Calculated properties

Q: What does Stillinger-Weber (force field) give for HgZn3S4 (space group #115) ((001) in-plane biaxial strain of +2.4%)?
A: The average volume per atom is 21 Å3/atom.

Q: What does hybrid DFT (HSE06) give for Sc4YN5 (space group C2/m)?
A: The calculated Eg (direct) is 1.880 eV.

Task: estimate the DFT (PBEsol) result for WTiS3Se (space group #156) (under 1.5 GPa).
Answer: average DOS within approximately ±0.2 eV of the Fermi level 0.276 states/eV per atom

Task: estimate the DFT (r2SCAN) result for ZrNbO4 (space group #123).
Answer: heat of formation -3.1 eV per atom